hexagonal WNi₇ (No. 187)
functional: HSE06
remark: doubtful: a missing or small moment may come from starting with too little spin, or none
shear modulus (Hill average): 86.44 GPa
Young's modulus (Hill average): 231.5 GPa
elastic constant C11: 372.2 GPa
elastic constant C12: 191.8 GPa
elastic constant C13: 151.6 GPa
elastic constant C33: 425.2 GPa

trigonal Mn₂Co₃Sn (No. 164)
functional: MACE-MPA-0 (machine-learned potential)
shear modulus (Hill average): 83.75 GPa
Young's modulus (Hill average): 215.6 GPa
elastic constant C11: 301.8 GPa
elastic constant C12: 105.9 GPa
elastic constant C13: 93.43 GPa
elastic constant C33: 329.5 GPa

tetragonal FeIr₄Al₃ (No. 123)
functional: r2SCAN+rVV10
density of states within about 0.2 eV of the Fermi level: 0.440 states/eV per atom
spin polarisation near the Fermi level: -49.75 %
largest spin moment on one atom: 3.435 μB

trigonal Sr₃As₂ (No. 164)
functional: HISS
calculated band gap: 1.34 eV

monoclinic ScInAl₂N₄ (No. 12)
functional: DD-r2SCANH
calculated smallest direct gap: 3.459 eV

monoclinic Ca₂LaGaCu₂Se₆ (No. 6)
functional: PBEsol
remark: doubtful: the gap is so narrow that the bands may be crossed or inverted
calculated smallest direct gap: 0.028 eV

trigonal Mg₅ZnSe₃Te₃ (No. 156)
functional: PET-MAD-S 1.6 (machine-learned potential)
remark: without LO-TO splitting
highest zone-center phonon frequency: 320 cm⁻¹

orthorhombic SeO₂ (No. 26)
functional: DSH
onset of strong absorption (10 per μm): 6.862 eV
reflectance at 589 nm: 9.925 %
refractive index at 589 nm: 1.920
extinction coefficient at 589 nm: 0.000
refractive index at 193 nm: 2.513
extinction coefficient at 193 nm: 0.000
experiment: SeO2 (P42/mbc): refractive index 1.76 (at 589 nm)

trigonal Ru₅Pt₂Si₂Ge₂ (No. 156)
functional: PET-OMat-S (machine-learned potential)
lowest optical phonon at the zone centre (negative if imaginary): 48.80 cm⁻¹

hexagonal SrPd₃Cu₂ (No. 191)
functional: LDA+SOC
density of states within about 0.2 eV of the Fermi level: 0.469 states/eV per atom

triclinic In₂AlGa₃Se₆ (No. 2), P1̄ ordering, 40% unlike pairs
functional: r2SCAN+D3(BJ)
remark: doubtful: it includes the strain energy of another functional's geometry
energy relative to the Cm order: 1.327 meV/atom

monoclinic Sb₂Ga₂SSe₅ (No. 8)
functional: rev-vdW-DF2
volume: 24.6 Å³ per atom

MnFe5CoGe (P2/m), P2/m order with 32% unlike pairs
functional: PBEsol
net magnetic moment: 1.87 μB per atom

Sr2CuSO6 (I4/m)
functional: r²SCAN
net magnetic moment: 0.10 μB per atom

rhombohedral KNa₂YCl₆ (No. 146), +3% isotropic strain within the (0001) plane
functional: HSE06
lattice constant a: 7.369 Å
lattice constant c: 18.98 Å
density: 2.159 g/cm³
mean distance to the nearest neighbour: 2.737 Å
shortest distance from Y to its first shell of neighbours: 2.655 Å
longest distance from Y to its first shell of neighbours: 2.658 Å

monoclinic TaTiSe₄ (No. 10)
functional: r2SCAN+D3(BJ)
density of states within about 0.2 eV of the Fermi level: 0.427 states/eV per atom

trigonal ordered NbTe₀.₂₅S₁.₇₅ (No. 156), [112̄0], [0001] shear strain component = +3.38%
functional: SCAN+rVV10
density of states within about 0.4 eV of the Fermi level: 0.517 states/eV per atom

La2Sn2O5Se2 (I4/mmm)
functional: r²SCAN
hole mass (harmonic mean over directions): 0.394 m_e
median energy of the optical transitions: 5.875 eV

Fe3Ni5 (R-3m), -1.6% biaxial strain in the (0001) plane
functional: PET-OMat-S (machine-learned potential)
energy relative to the unstrained cell: 7.073 meV/atom
mean in-plane stress, positive in tension: -6.213 GPa

orthorhombic RbHg₂GaTe₄ (No. 23)
functional: PBEsol
lowest optical phonon at the zone centre (negative if imaginary): 18.39 cm⁻¹

trigonal Pb₃SrTa₂O₉ (No. 164)
functional: HSE06
calculated band gap: 3.81 eV

orthorhombic Na₂FeBr₄ (No. 65), parallel spin configuration
functional: LDA
volume: 25.8 Å³ per atom

beta-Zn2V2O7 (C2/m), -1.5% biaxial strain in the (001) plane
functional: v2-sregTM
calculated smallest direct gap: 2.703 eV

cubic Zn₃SnO (No. 221)
functional: SevenNet-0 (machine-learned potential)
remark: doubtful: the cell is unstable against strain in DFT
longitudinal speed of sound in a polycrystal: 3.293 km/s
transverse speed of sound in a polycrystal: 1.364 km/s
elastic Debye temperature: 181.8 K